Computed values

When Hg2MgSTe2 (Imm2, No. 44) (+1% uniaxial strain along [100]) is calculated with PBEsol, the longest distance from Hg to its first shell of neighbours is 2.811 Å and the mean transverse strain is -0.421 %.

We ran PBEsol on CaScGa8 (C2/m, No. 12) and found that its density is 5.579 g/cm³, its mean distance to the nearest neighbour is 2.614 Å, its lattice constant a is 11.43 Å, its lattice constant b is 4.529 Å, its lattice constant c is 7.921 Å and its β of the conventional cell is 111.0 °.

When dicopper sulfide (Pn-3m, No. 224) (+3% biaxial strain in the (001) plane, other dimensions held) is calculated with PBEsol, the computed band gap is 1.43 eV. Experimentally, unstrained Cu2S (γ) has a band gap of 1.21 eV (300 K, bulk sample, transmission and reflection).

When BaSrRu2O6 (Imm2, No. 44) is calculated with LAK, the density of states within about 0.2 eV of the Fermi level is 0.284 states/eV per atom, the spin polarisation near the Fermi level is -81.96 % and the largest spin moment on one atom is 1.434 μB.

When Zn6SSe4Te (P3m1, No. 156) is calculated with PBE, the lowest optical phonon at the zone centre (negative if imaginary) is 30.22 cm⁻¹.

When PbCdSeTe (R3m) (-3% uniaxial strain along [11-20]) is calculated with PBEsol, the energy relative to the unstrained cell is 4.268 meV/atom and the uniaxial stress, positive in tension is -1.629 GPa.

We ran WC on NbTi2Si2Ge (P2/m) and found that its density of states within about 0.2 eV of the Fermi level is 0.543 states/eV per atom.

When δ-hafnium(III) nitride (+1.2% biaxial strain in the (111) plane) is calculated with PET-OMat-S (machine-learned potential), the energy relative to the unstrained cell is 4.113 meV/atom and the mean in-plane stress, positive in tension is 4.717 GPa.